Formula & Space group & Theory & Optical absorption per unit volume of a small spherical particle in water between 400 and 700 nm [μm²/μm³] & Optical absorption per unit volume of a small spherical particle in water between 700 and 1350 nm [μm²/μm³] \\
\hline
Ti$_{4}$Rh$_{3}$Pd$_{2}$ & C2/m, no. 12 & r²SCAN & 9.7 & 4.5 \\
Sr$_{4}$AuSb$_{2}$ & R-3m, no. 166 & r2SCAN+rVV10 & 9.2 & 6.3 \\
NbIn & P21/m & r²SCAN & 11 & 4.7 \\
Ta2Ru5ZnB2 & #127 & r²SCAN & 8.0 & 4.0 \\
Nb$_{3}$SnB$_{2}$ & P6$_{3}$/mmc, no. 194 & r²SCAN & 11 & 5.1 \\
Y$_{2}$InC & R-3m, no. 166 & r²SCAN & 21 & 6.9 \\
Sc2Pt4GaAl & P-3m1 & r²SCAN & 16 & 6.8 \\
BaMg$_{6}$Cd$_{2}$ & P4/mmm, no. 123 & r²SCAN & 13 & 2.9 \\
Zr3Pd & Pm-3n & r²SCAN & 17 & 3.4 \\
Ba$_{3}$In$_{2}$Ga$_{2}$Ge$_{4}$ & P-3m1, no. 164 & r²SCAN & 11 & 4.5 \\
Ca$_{3}$Cu$_{2}$Ag$_{4}$ & C2/m, no. 12 & r²SCAN & 30 & 6.1 \\
Pd4Zn5Al & C2/m & r²SCAN & 34 & 1.4 \\
YMnGe & P4/nmm, no. 129 & r²SCAN & 14 & 4.1 \\
ThRh$_{2}$Cd & P4/mmm, no. 123 & r²SCAN & 11 & 3.1 \\
La$_{2}$AuAs & Cmcm, no. 63 & r2SCAN+rVV10 & 17 & 11 \\
NiRu4Ir & Amm2 & r²SCAN & 5.9 & 2.3 \\